- hydroxylated monoclinic HfO2(001) surface (7.6 bridging OH/nm²), Ta atom (in Cl4Ta; bonded to 4 Cl, and to 2 O of the surface) of the adsorbed product of the step O-H* + TaCl5 → O-TaCl4* + HCl, coverage 0.95 per nm²: r2SCAN+rVV10 (remark: the product may have lower forms) minimum Ta–Cl bond length 2.30 Å, longest Ta–Cl bond length 2.47 Å, smallest r(Ta–O) to a substrate atom 1.90 Å, d_max(Ta–O_surf) 2.02 Å, height relative to the topmost heavy atom of the surface before adsorption 1.5 Å
- gaseous tantalum pentachloride (TaCl5), Ta atom (bonded to 5 Cl), isolated molecule: r2SCAN+rVV10 minimum Ta–Cl bond length 2.27 Å, longest Ta–Cl bond length 2.32 Å
- a-InGaZnO4 with OH coverage of 6.9 nm⁻², Ta atom (in Cl4Ta; bonded to 4 Cl, and to 2 O of the surface) of reacted TaCl5 (split into Cl4Ta (on In and O) and Cl (on Ga)), coverage 0.86 per nm²: r2SCAN+rVV10 (remark: one small patch, and a learned potential made the glass; the surface is metastable, as it has a lower form; other products may be lower) minimum Ta–Cl bond length 2.35 Å, longest Ta–Cl bond length 2.52 Å, smallest r(Ta–O) to a substrate atom 1.86 Å, d_max(Ta–O_surf) 2.02 Å, height relative to the topmost heavy atom of the surface before adsorption 0.8 Å
- clean NiSi(010) slab (Miller indices referred to the Pnma cell with b shortest), Ta atom (bonded to 5 Cl, and to 2 Ni and Si of the surface) of intact adsorbed TaCl5, coverage 0.89 per nm²: r2SCAN+rVV10 (remark: the thin slab distorts; the surface is metastable, as it has a lower form; at best metastable, as a reacted form is lower) minimum Ta–Cl bond length 2.27 Å, longest Ta–Cl bond length 2.62 Å, smallest r(Ta–Ni) to a substrate atom 2.56 Å, d_max(Ta–Ni_surf) 2.92 Å, distance from adsorbate Ta to the bonded surface Si atom 3.10 Å, height relative to the topmost heavy atom of the surface before adsorption 2.4 Å
- bare Si(100) in the p(2×2) buckled-dimer reconstruction, Ta atom (in Cl4Ta; bonded to 4 Cl, and to Si of the surface) of reacted TaCl5 (split into Cl4Ta (on Si) and Cl (on Si)), coverage 0.85 per nm²: r2SCAN+rVV10 (remark: other products may be lower) minimum Ta–Cl bond length 2.26 Å, longest Ta–Cl bond length 2.62 Å, distance from adsorbate Ta to the bonded surface Si atom 2.49 Å, height relative to the topmost heavy atom of the surface before adsorption 1.7 Å
- pristine Mo(110), Ta atom (in Cl4Ta; bonded to 4 Cl, and to 4 Mo of the surface) of the adsorbed product of the step TaCl5 → TaCl4* + Cl*, coverage 0.89 per nm²: r2SCAN+rVV10 (remark: the product may have lower forms) minimum Ta–Cl bond length 2.42 Å, longest Ta–Cl bond length 2.56 Å, smallest r(Ta–Mo) to a substrate atom 2.56 Å, d_max(Ta–Mo_surf) 3.30 Å, height relative to the topmost heavy atom of the surface before adsorption 2.1 Å